Relaxed structures from a DFT study of the aqueous oxidation of the Ge-H bond of GeH(SiH3)2-H (a cluster model of SiGe) by H2O2 with NH3; 3 further explicit waters, its parts already together, one-step oxidation

They can include metastable forms and fragments. Learned potentials proposed many of the starting structures.

The reactants' complex (1 Ge, 19 H, 1 N, 5 O and 2 Si atoms, singlet), relaxed in B3LYP-D4 in a continuum of water:
28
pbc="F F F"
Si 0.411 -2.315 0.34
Ge -0.161 -1.528 -1.843
Si 1.777 -0.875 -3.082
H -1.129 -0.328 -1.733
O -1.643 2.637 1.398
O -1.425 1.446 2.182
N -2.947 -0.321 0.926
O 2.363 1.601 0.341
O 1.223 1.096 2.767
O -0.036 2.313 -0.732
H 1.264 -3.527 0.223
H 1.167 -1.277 1.083
H -0.805 -2.668 1.118
H -0.911 -2.639 -2.611
H 2.624 -2.065 -3.361
H 1.399 -0.249 -4.376
H 2.581 0.1 -2.3
H -1.029 2.516 0.619
H -2.012 0.738 1.707
H -2.682 -0.4 -0.058
H -2.886 -1.261 1.324
H -3.934 -0.053 0.949
H 2.02 1.357 1.238
H 1.339 0.166 3.014
H 0.261 1.182 2.549
H 2.684 0.771 -0.044
H 0.858 2.029 -0.407
H -0.372 1.553 -1.232

The products' complex (1 Ge, 19 H, 1 N, 5 O and 2 Si atoms, singlet), relaxed in B3LYP-D4 in a continuum of water:
28
pbc="F F F"
Si -2.026 -2.596 -0.642
Ge -1.103 -0.967 0.86
Si -2.193 1.165 0.846
H 1.157 -1.469 0.185
O 0.602 -0.616 0.254
O 0.428 3.169 -2.032
N 2.045 -2.879 0.035
O 1.957 1.31 1.547
O 0.925 3.684 0.685
O 0.493 0.377 -2.274
H -2.033 -2.039 -2.019
H -1.204 -3.834 -0.626
H -3.418 -2.93 -0.246
H -0.95 -1.531 2.292
H -1.512 2.106 1.771
H -3.601 0.986 1.282
H -2.175 1.727 -0.527
H 1.457 0.575 1.099
H 0.435 2.189 -2.11
H 1.832 -3.547 0.78
H 3.054 -2.717 0.063
H 1.846 -3.353 -0.85
H 1.276 2.828 1.042
H 1.834 1.157 2.496
H 0.585 3.346 -1.078
H 0.087 3.82 1.152
H 0.541 0.006 -1.354
H -0.339 0.034 -2.632
